Computed values

compound & symmetry & system & method & d$_{min}$(Mo–Se), q = +3 [Å] \\
\hline
rhombohedral Bi2Se3 & R-3m & interstitial Mo & r²SCAN+rVV10 & 2.65 \\